Crystal	Space group	Functional	HSE06 hydrogen interstitial migration energy for three-dimensional diffusion [eV]
Na2Ca3Si3O10	C2/c	a search for hops corrected in HSE06 (with a learned potential, which alone relaxed some or all structures)	0.796